Computed values

formula; space group; system; functional; remark; result
monoclinic As₂Cl₈S₂Zn₃; C2/m; -; PBEsol; -; formation energy from the elements -0.7 eV per atom
cubic thallium rubidium bismuth iodide Tl₂RbBiI₆; Fm3̄m; -; PBEsol; -; atomic volume 51 Å³/atom
orthorhombic gold zinc germanide AuZn₂Ge₂; Ccc2; -; PBEsol+D3(BJ); -; average DOS within approximately ±0.2 eV of the Fermi level 0.354 states/eV per atom
RbKZn2F6; Fm-3m; -; vdW-DF2; -; atomic volume 15 Å³/atom
tetragonal intermetallic TaVRu₂; P4/mmm; (001) plane strained biaxially by -2.25%, remaining dimensions unchanged; PBEsol; -; calculated Eg 0.0 eV
orthorhombic intermetallic RuCuAl₂; Cmmm; -; PBEsol; -; atomic volume 13 Å³/atom
monoclinic Ge₂Ni₃PtSi₂; Pm; (001) in-plane biaxial strain of +4.5%; PBEsol; -; "average DOS within approximately ±0.2 eV of the Fermi level 0.288 states/eV per atom; E(ε) − E(0) 36.76 meV atom⁻¹; ⟨σ∥⟩ (tension positive) 9.172 GPa"
tetragonal barium iron tantalum oxide Ba₂FeTaO₆; P4/mmm; shear strain of +1.5% between the [001] and [110] directions; LDA; -; "average DOS within approximately ±0.2 eV of the Fermi level 0.264 states/eV per atom; spin polarization around the Fermi energy -42.23 %; highest spin magnetic moment among all atomic sites 2.728 μ_B; E(ε) − E(0) 0.985 meV atom⁻¹; shear stress 1.657 GPa"
tetragonal thallium chromium telluride TlCrTe₂; P4/mmm; -; PBE; -; "average DOS within approximately ±0.2 eV of the Fermi level 0.458 states/eV per atom; avg. Fermi velocity vF 6.580 10⁵ m/s; spin polarization around the Fermi energy 25.15 %; highest spin magnetic moment among all atomic sites 3.670 μ_B"
Ni2GeSi; Pmm2; +2.4% uniaxial strain along [100]; PBE; -; atomic volume 13 Å³/atom
orthorhombic manganese zinc telluride MnZn₂Te₃; Imm2; -; PBE; not the ground state; magnetic moment 0.8 μB/atom
orthorhombic lithium carbide LiC; Immm; (010) in-plane biaxial strain of +3%; PBEsol; -; ε(0) 7